DFT results

formula	case	theory	remark	result
InGaZnO₄ in a low-density amorphous state at 4.75 g/cm³	O atom (bonded to 1 In, 1 Ga and 1 Zn; 3.28 Å from the defect) at interstitial H (charge -1; as H on metal; nearest metals Ga at 1.6 Å, Zn at 2.4 Å, Ga at 3.3 Å, Zn at 3.4 Å and Zn at 3.5 Å)	HSE06 on r2SCAN geometries	such values missed their lab check; a learned potential made the glass; usually not the lowest form at this charge	¹⁷O quadrupolar coupling constant C_Q 4.27 MHz
amorphous In-Ga-Zn oxide (In:Ga:Zn = 5:1:3)	O atom (bonded to 3 In; 3.02 Å from the defect) at interstitial H (charge -1; as H on metal; nearest metals Zn at 1.7 Å, In at 1.7 Å, Zn at 2.5 Å, In at 3.1 Å and In at 3.3 Å)	r2SCAN	such values missed their lab check; a learned potential made the glass; usually not the lowest form at this charge	¹⁷O quadrupolar coupling constant C_Q 4.23 MHz; asymmetry parameter of the nuclear quadrupole interaction 0.50